Within DFT (PBEsol), LaNbO4 (P21) is found to have an average La-site bond length (7 nearest neighbors) of 2.466 Å.